| Compound | Symmetry | Method | Remark | E_f [eV per atom] |
|---|---|---|---|---|
| trigonal Ni1 Pt1 Si1 | P3m1 | GGA-PBEsol | - | -0.58 |
| rhombohedral Pb3 Si2 | R3̄m | TM | doubtful: it includes the strain energy of another functional's geometry | 0.51 |